crystal  symmetry  system  functional  remark  result
Rh  Fm-3m  In migration by the vacancy mechanism, path: the lowest for long-range travel, on Rh's site, paired with a vacancy of Rh  PBEsol  this method missed its lab check  migration volume ΔVm = ∂Em/∂P 2.8 Å³; rate of change of the diffusion barrier with equibiaxial tensile strain in the (111) plane, lowest value over orientations -94 meV/%; strain derivative of the migration barrier for biaxial strain in the (111) plane (tensile positive), maximum over orientations -56 meV/%; minimum strain derivative of the migration barrier over orientations, uniaxial stress along [100] (tensile strain positive) -144 meV/%; largest (most positive) strain coefficient of the migration energy among orientations, under uniaxial tension along [100] 59 meV/%
amorphous mixed oxide of indium, gallium and zinc in the atomic proportions 4:2:3  -  In atom (bonded to 6 O at 2.03 to 2.37 Å), quenched structure 1, no defects  r2SCAN  such values missed their lab check, which had only other elements; a learned potential made the glass  C_Q(¹¹⁵In) -308 MHz; η (EFG) 0.43